First-principles data

Within transition-state theory on HSE06-D3(BJ)//r2SCAN+rVV10, methylsilane adsorbed on a-SiO2 with an OH site density of 4.1 sites/nm² (1.45 nm² surface unit cell) (remark: not checked against measurements; one patch of a glass that a learned potential made; the slab has a lower form) is found to have an Ea(molecular desorption, 250 °C) in the Arrhenius rate law of 0.49 eV, a log10 of the first-order rate constant for molecular desorption in s⁻¹ at 150 °C of 9.2, a log10 of the first-order rate constant for molecular desorption in s⁻¹ at 250 °C of 10.3, a log10 of the first-order rate constant for molecular desorption in s⁻¹ at 350 °C of 11.0 and a log10 of the first-order rate constant for molecular desorption in s⁻¹ at 450 °C of 11.5.